With HSE06+D3, we obtain for ZrSe2Br2 in C2/m (-3.6% biaxial strain in the (001) plane, other dimensions held) a lowest optical phonon frequency at Γ (imaginary shown as negative) of 61.23 1/cm. With PET-OMat-S+D3(BJ) (machine-learned potential), we obtain for KNaS in P4/nmm a lowest optical phonon frequency at Γ (imaginary shown as negative) of 91.45 1/cm. Calculations on Ta3Ni in Pm-3n with PBEsol yield a lowest optical phonon frequency at Γ (imaginary shown as negative) of 90.81 1/cm. With PBEsol, we obtain for HfTiZr6 in Cmmm a lowest optical phonon frequency at Γ (imaginary shown as negative) of -105.8 1/cm. With HSEsol+SOC, we obtain for ScIrGa in P-6m2 a lowest optical phonon frequency at Γ (imaginary shown as negative) of 102.0 1/cm. With HSE06, we obtain for WCoIr in Imm2 (remark: doubtful: it relaxed to a cell whose proportions differ from the given one's by over 8%) a lowest optical phonon frequency at Γ (imaginary shown as negative) of 124.5 1/cm. Calculations on Au3Cu in I4/mmm (-1.2% biaxial strain in the (100) plane) with PBEsol yield a lowest optical phonon frequency at Γ (imaginary shown as negative) of 84.56 1/cm. Calculations on NbRh5 in Cmmm (+2.4% biaxial strain in the (001) plane) with r2SCAN yield a lowest optical phonon frequency at Γ (imaginary shown as negative) of 122.3 1/cm. Calculations on SrLaAg2Sb2 in P-3m1 with PET-MAD-S 1.6 (machine-learned potential) yield a lowest optical phonon frequency at Γ (imaginary shown as negative) of 40.33 1/cm. With PBEsol, we obtain for Sn5GeSe6 in C2/m a lowest optical phonon frequency at Γ (imaginary shown as negative) of -38.37 1/cm. Calculations on Nb3Ir in Pm-3n (+1% biaxial strain in the (001) plane, other dimensions held) with MACE-MPA-0 (machine-learned potential) yield a lowest optical phonon frequency at Γ (imaginary shown as negative) of 69.61 1/cm. Calculations on Hf3Ru2Cu in P4/mmm with PBEsol yield a lowest optical phonon frequency at Γ (imaginary shown as negative) of 69.06 1/cm.